Simulation summary

At the rev-vdW-DF2 level, formation of cyclo[CH(O)CH2CHCHCHCH]* and H* from cyclo[CH(O)CH2CH2CHCHCH]* on the Ru(10-15) facet shows a r(C···H) of the scissile bond in the transition structure of 1.46 Å, a modulus of the imaginary harmonic frequency of the transition structure on a rigid slab of 696 cm^-1, a Q_ads^TS (Bader, net) of -0.80 e and an E_ZPE(TS) − E_ZPE(IS) of -0.14 eV.

According to rev-vdW-DF2, the step from cyclo[C(CH2CH3)CHCH(O)CHCHCH]* and O* (initial state) to cyclo[C(CHCH3)CHCH(O)CHCHCH]* and OH* (final state) on the Mo(111) facet has a r(C···H) of the scissile bond in the transition structure of 1.48 Å, a H–O distance in the transition state, forming bond of 1.25 Å, a modulus of the imaginary harmonic frequency of the transition structure on a rigid slab of 1419 cm^-1, a Q_ads^TS (Bader, net) of -2.47 e and an E_ZPE(TS) − E_ZPE(IS) of -0.10 eV.

At the rev-vdW-DF2 level, the reaction CH2CHCH2* + O* → CH2CHCH* + OH* on Ir(111) (remark: a lower path, on which other bonds change too, may exist) shows a r(C···H) of the scissile bond in the transition structure of 1.43 Å, a H–O distance in the transition state, forming bond of 1.19 Å, a modulus of the imaginary harmonic frequency of the transition structure on a rigid slab of 1348 cm^-1, a Q_ads^TS (Bader, net) of -0.65 e and an E_ZPE(TS) − E_ZPE(IS) of -0.16 eV.

At the rev-vdW-DF2 level, the CH2C(O)CHCHCHC* + O* → CH2C(O)CCHCHC* + OH* step on the (211) surface of Rh shows a r(C···H) of the scissile bond in the transition structure of 1.58 Å, a H–O distance in the transition state, forming bond of 1.09 Å, a modulus of the imaginary harmonic frequency of the transition structure on a rigid slab of 435 cm^-1, a Q_ads^TS (Bader, net) of -1.49 e and an E_ZPE(TS) − E_ZPE(IS) of -0.15 eV.